A free-standing (111) slab, 3.1 nm thick, of titanium disilicide [Fddd] (axes a, b, c in order of increasing length, 50 layers of atoms, two Si-terminated surfaces each truncated 0.28 Å above the next Si layer, T = 300 K, J ∥ [1-10], using atomic-sphere projection weights) was studied in r2SCAN meta-GGA (remark: partly reconstructed from the ideal cut), where its relative surface-state contribution to the ballistic conductance (states with over 75% weight within 5 Å of the surface) equals 1 %.